RbHI$_{2}$ [I4/mcm, No. 140] | LDA (VWN) | calculated band gap E$_{g}$ 3.5 eV